DFT results

Calculations on SmMgZn4 in F-43m with DFT (PBE) yield a bulk modulus K of 63 GPa.